Relaxed structures from a DFT study of a free-standing (-111) film of 5 cation layers cut from monoclinic (P21/c) Hf0.5Zr0.5O2; Hf and Zr in alternate planes, with 4 × (O replaced by 2 F) on each face per 44 Å² cell

They can include metastable forms, forms that only their symmetry keeps from distorting, and reference structures, such as a clean host or a free molecule. Many lattices were held, and may come from another functional. Learned potentials proposed many of the starting structures, and made any amorphous part.

A film (16 F, 10 Hf, 32 O and 10 Zr atoms), relaxed in r2SCAN+rVV10:
68
Lattice="6.7262 0 0 3.2387 6.5365 0 0 0 31.3" pbc="T T F"
F 5.134 0.867 6.976
F 3.865 5.01 7.087
F 0.892 1.462 7.703
F 6.262 5.993 8.044
F 8.394 4.246 8.055
O 5.616 3.461 8.489
Hf 5.519 1.487 8.694
Zr 3.71 4.271 8.815
O 3.513 2.17 8.886
Zr 2.072 0.847 9.23
F 3.21 6.385 9.198
Hf 7.052 4.43 9.541
F 7.606 6.484 9.946
O 7.273 2.255 9.961
O 5.178 5.373 10.143
O 2.323 4.298 10.473
F 5.082 2.034 11.089
O 2.374 1.147 11.463
O 6.843 4.237 11.717
Zr 7.162 2.065 12.017
O 0.166 0.025 12.091
Hf 5.368 5.656 12.242
Zr 8.856 4.996 12.36
O 4.079 4.089 12.598
Hf 3.797 2.072 12.746
O 7.326 6.434 12.986
O 1.892 2.965 13.239
O 5.762 2.145 13.546
O 5.145 6.099 14.243
O 9.082 5.276 14.644
O 3.603 1.867 14.839
Zr 7.097 6.186 15.142
O 6.898 4.149 15.241
Hf 2.115 3.287 15.432
Zr 5.598 2.608 15.554
O 7.545 1.705 15.69
Hf 3.872 6.209 15.828
O 4.085 4.018 16.161
O 5.371 0.595 16.369
O 5.8 6.307 16.725
O 1.891 3.659 17.41
O 5.839 2.872 17.767
O 3.613 5.996 17.969
Zr 3.853 3.793 18.323
Hf 5.601 0.85 18.477
O 3.681 1.759 18.457
Zr 2.349 0.188 18.774
O 7.56 5.842 18.815
Hf 7.296 3.823 18.991
O 7.501 1.611 19.33
O 5.378 4.712 19.523
O 2.502 3.946 19.888
F 5.371 1.128 20.554
O 2.602 0.517 20.852
O 7.039 3.515 21.092
F 3.651 5.886 21.135
Zr 0.808 1.481 21.483
F 4.44 3.149 21.566
Zr 2.241 4.383 21.859
Hf 5.614 4.913 21.978
O 7.554 5.749 22.258
Hf 3.94 1.232 22.463
O 2.207 2.489 22.506
F 6.059 1.236 22.861
F 2.053 0.098 23.119
F 3.699 4.749 23.214
F 6.138 3.927 23.517
F 3.974 1.446 24.324

A film (16 F, 10 Hf, 32 O and 10 Zr atoms), relaxed in r2SCAN+rVV10:
68
Lattice="6.7262 0 0 3.2387 6.5365 0 0 0 31.7" pbc="T T F"
F 3.748 4.459 6.986
F 4.947 0.764 7.653
F 7.486 1.611 8.124
F 5.436 6.051 8.182
F 8.419 4.488 8.51
O 5.699 3.537 8.768
Zr 3.853 4.473 8.845
Hf 5.519 1.601 9.263
O 3.487 2.409 9.268
Zr 2.107 0.998 9.57
F 3.222 6.429 9.61
Hf 7.03 4.411 9.965
F 7.411 6.506 10.003
O 7.401 2.373 10.345
O 5.235 5.369 10.507
F 2.396 4.428 10.842
O 5.19 1.926 11.433
O 2.376 1.129 11.815
O 6.956 4.278 12.086
Zr 7.111 2.01 12.396
O 3.432 6.504 12.503
Hf 5.392 5.657 12.598
O 4.103 4.086 12.948
Zr 8.876 4.985 12.915
Hf 3.907 2.049 13.007
O 7.342 6.42 13.383
O 1.924 2.953 13.605
O 5.804 2.131 13.968
O 5.148 6.087 14.626
O 9.093 5.267 15.017
O 3.632 1.842 15.218
Zr 7.083 6.191 15.532
O 6.921 4.132 15.598
Hf 2.138 3.228 15.797
Zr 5.595 2.615 15.959
O 0.84 1.685 16.131
Hf 3.886 6.182 16.223
O 4.08 4.008 16.534
O 5.385 0.573 16.756
O 5.804 6.246 17.119
O 1.901 3.678 17.783
O 5.83 2.89 18.173
O 3.613 5.971 18.365
Hf 5.59 0.854 18.837
O 3.653 1.734 18.759
Zr 3.819 3.786 18.754
Zr 2.343 0.192 19.149
O 7.565 5.853 19.247
Hf 7.347 3.825 19.368
O 7.479 1.57 19.677
O 5.374 4.715 19.964
O 2.524 3.873 20.316
F 5.295 1.4 20.887
O 2.523 0.514 21.244
O 7.044 3.48 21.416
F 3.572 5.84 21.703
Zr 7.427 1.428 21.816
Hf 5.611 4.84 22.164
F 7.706 5.964 22.177
O 4.251 3.416 22.486
Zr 2.202 4.249 22.522
Hf 3.866 1.382 22.852
O 2.028 2.313 23.013
F 5.981 1.333 23.233
F 5.412 6.325 23.51
F 6.891 4.24 23.64
F 2.769 5.104 24.117
F 3.931 1.296 24.714

A film (16 F, 10 Hf, 32 O and 10 Zr atoms), relaxed in r2SCAN+rVV10:
68
Lattice="6.7262 0 0 3.2387 6.5365 0 0 0 31.7" pbc="T T F"
F 3.729 4.445 6.993
F 1.61 1.907 7.8
F 4.08 1.118 8.12
F 5.705 5.745 8.221
F 8.33 4.579 8.462
O 5.507 3.375 8.851
Zr 3.761 4.625 8.855
O 0.136 0.116 9.076
Zr 2.102 0.938 9.358
Hf 5.47 1.494 9.513
F 3.299 2.678 9.797
Hf 6.9 4.394 9.868
O 7.381 2.359 10.244
F 7.343 6.49 10.193
O 5.124 5.371 10.492
F 9.039 4.696 10.761
O 5.194 1.883 11.473
O 2.355 1.144 11.852
O 6.917 4.264 12.011
Zr 7.146 2.036 12.365
O 3.416 6.536 12.519
Hf 5.369 5.672 12.563
O 4.055 4.085 12.857
Zr 8.847 5.009 12.866
Hf 3.863 2.065 13.036
O 7.327 6.413 13.374
O 1.895 2.991 13.597
O 5.799 2.182 13.938
O 5.142 6.027 14.611
O 9.086 5.263 15.001
O 3.617 1.85 15.189
Zr 7.074 6.18 15.521
O 6.917 4.138 15.648
Hf 2.122 3.245 15.796
Zr 5.598 2.592 15.928
O 7.554 1.677 16.054
Hf 3.88 6.188 16.204
O 4.081 3.998 16.534
O 5.376 0.57 16.74
O 5.792 6.309 17.1
O 1.9 3.616 17.785
O 5.84 2.845 18.146
O 3.615 5.969 18.346
Zr 3.851 3.764 18.698
O 3.684 1.73 18.842
Hf 5.601 0.824 18.851
Zr 2.348 0.16 19.16
O 7.559 5.812 19.179
Hf 7.3 3.794 19.363
O 7.501 1.582 19.709
O 5.38 4.685 19.901
O 2.503 3.921 20.264
F 5.372 1.094 20.932
O 2.603 0.492 21.231
O 7.04 3.487 21.469
F 3.654 5.857 21.513
Zr 0.807 1.453 21.863
F 4.441 3.119 21.944
Zr 2.24 4.355 22.235
Hf 5.614 4.884 22.355
O 7.553 5.722 22.635
Hf 3.939 1.204 22.845
O 2.208 2.462 22.886
F 6.058 1.212 23.242
F 2.049 0.071 23.493
F 3.698 4.72 23.591
F 6.136 3.902 23.898
F 3.972 1.409 24.707
